DFT results

Task: estimate the r2SCAN+rVV10 result for the reaction B(C2H5)3(g) → B(C2H5)2* + C2H5* (dissociative adsorption; B(C2H5)2 goes to the Al adatom and C2H5 to the Al rest atom) at an adatom and the nearest rest atom (bare Al and bare Al) on clean Al-adatom-reconstructed AlN(0001)-2×2 (simulation cell of area 1.00 nm²).
Answer: length of the new B-Al bond in the product 2.08 Å and length of the new C-Al bond in the product 2.01 Å